Compound, Case, Theory, Remark, Result
"polar orthorhombic (Pca21) ZrO2 with La on 6.25% of the cation sites, Sc on 6.25% of the cation sites and compensating vacancies on 3.12% of the O sites", "stress-free, one quasi-random Zr28La2Sc2O62 cell, single domain, axis 1 the long one and 3 along the polarization as counted from fluorite", DFT (LDA), not checked against measurements; a more distorted form of the stress-free polar phase is lower, C11 349 GPa; C22 359 GPa; C33 362 GPa; C23 132 GPa; C13 129 GPa; C12 151 GPa
reaction Ru(EtCp)(dmpd)* + O* → Ru(EtCp)* + CH3C(CH2)CHC(CH3)CH2O* on Ru(10-11), "dmpd: 2,4-dimethylpentadienyl", optB88-vdW//rev-vdW-DF2, this method puts whole depositions too far uphill, energy of reaction with all species adsorbed separately -2.20 eV